First-principles data

With r²SCAN, we obtain for an O atom (bonded to 2 In and 2 Ga; 3.28 Å from the defect) at an O vacancy (charge 0; the missing O was bonded to 1 In, 1 Ga and 1 Zn; nearest metals Ga at 1.5 Å, Zn at 1.8 Å, In at 1.8 Å, In at 3.4 Å and Zn at 3.4 Å) in melt-quenched amorphous InGaZnO$_4$ (quench rate 3 K/ps) (remark: such values missed their lab check; a learned potential made the glass; the sign means little, as η is near 1) a ¹⁷O QCC (C_Q) of -3.82 MHz and an asymmetry parameter of the nuclear quadrupole interaction of 0.93.